1. cubic Ca2TiMoO6 (space group Fm-3m): optB88-vdW formation energy -3.19 eV per atom
2. cubic ordered BaTe0.75Se0.25 (space group Pm-3m): RPBE (remark: doubtful: it includes the strain energy of another functional's geometry) formation energy -1.80 eV per atom
3. rhombohedral Hf2Nb2TaC5 (space group R3m): LAK (remark: doubtful: it includes the strain energy of another functional's geometry) formation energy -0.83 eV per atom
4. orthorhombic AlCoPtNi (space group Pmm2): PBEsol formation energy -0.36 eV per atom
5. B11 ZrAg (space group P4/nmm): MACE-MPA-0 (machine-learned potential) (remark: doubtful: it relaxed to a cell whose proportions differ from the given one's by over 8%) formation energy -0.12 eV per atom
6. tetragonal MgSnO2 (space group P4mm): rev-vdW-DF2 formation energy -1.93 eV per atom
7. hexagonal Lu2Fe9Ni3Sb7 (space group P-6): PBE formation energy -0.06 eV per atom
8. monoclinic MoTi2Se6 (space group C2/m): PET-OMat-S (machine-learned potential) (remark: doubtful: it includes the strain energy of another functional's geometry) formation energy -0.86 eV per atom
9. orthorhombic TaNiSi2 (space group Pmm2): SCAN (remark: doubtful: it includes the strain energy of another functional's geometry) formation energy -0.26 eV per atom
10. tetragonal K3SbNb2O9 (space group P4/mmm): PBE formation energy -2.21 eV per atom
11. monoclinic SnGeSiO6 (space group Cc): SCAN (remark: doubtful: it includes the strain energy of another functional's geometry) formation energy -2.20 eV per atom
12. rhombohedral ordered InP0.5Sb0.5 (space group R3m): PBEsol formation energy -0.08 eV per atom